compound; system; functional; remark; newly formed Ru-H bond length in the product [Å]
amorphous TiO2 with 4.1 OH per nm², carrying the product of O-H* + Ru(C6H6)(chd) → O-Ru(C6H6)(chd·H)*; reaction Ru(C6H6)(chd·H)* + H2 → RuH(C6H6)* + chd·H2, 1.46 nm² cell; r2SCAN+rVV10; one patch of a glass that a learned potential made; 1.61
β-Si3N4(0001) with 6.0 OH and 6.0 NH per nm², carrying the product of O-H* + Ru(dmpd)2 → O-Ru(dmpd)* + Hdmpd; reaction Ru(dmpd)* + H2 → RuH* + Hdmpd, 1.50 nm² of surface per supercell; r2SCAN+rVV10; "the precursor's own reaction is doubtful; the slab has a lower form"; 1.56
Ru(chd)(CO)3-dosed a-HfO2, 6.7 OH/nm², i.e. Ru(chd)(CO)3 → Ru(chd)(CO)2* + CO; reaction Ru(chd)(CO)2* + H2 → Ru(chd)(CO)(H2)* + CO, 1.19 nm² of surface per supercell; r2SCAN+rVV10; one patch of a glass that a learned potential made; 1.77
AlN(0001), with NH2 on three in four of the top Al atoms and NH3 on the rest, carrying the product of N-H* + Ru(acac)2(CO)2 → N-Ru(acac)(CO)2* + Hacac; reaction Ru(acac)(CO)2* + H2 → RuH(CO)2* + Hacac, 1.00 nm² of surface per supercell; r2SCAN+rVV10; "the polar slab has an unscreened field; the precursor's own reaction is doubtful"; 1.61
Si(100)-(2×1), with one H on each dimer atom, carrying the product of Si-H* + Ru(C6H6)(chd) → Si-Ru(C6H6)(chd·H)*; reaction Ru(C6H6)(chd·H)* + H2 → RuH(C6H6)* + chd·H2, 1.18 nm² of surface per supercell; r2SCAN+rVV10; -; 1.60
TiN(111), with a full layer of O in the places of the next N, and H on one O in three, carrying the product of Ru(chd)(CO)3 → Ru(chd)(CO)2* + CO; reaction Ru(chd)(CO)2* + H2 → Ru(chd)(CO)(H2)* + CO, 0.93 nm² of surface per supercell; r2SCAN+rVV10; -; 1.76
amorphous WO3 with 4.1 OH per nm² (a model of tungsten's native oxide), carrying the product of O-H* + Ru(EtCp)(NC4H4) → O-Ru(EtCp)* + pyrrole; reaction Ru(EtCp)* + H2 → RuH* + EtCpH, 1.46 nm² cell; r2SCAN+rVV10; "a structure isn't fully relaxed; one patch of a glass that a learned potential made; the reference surface relaxed to a lower form"; 1.55
Cu2O(100) with 5.6 bridging OH per nm² (a model of copper's native oxide), carrying the product of O-H* + Ru(EtCp)(NC4H4) → O-Ru(EtCp)* + pyrrole; reaction Ru(EtCp)* + H2 → RuH* + EtCpH, 1.43 nm² cell; r2SCAN+rVV10; the precursor's own reaction is doubtful; 1.62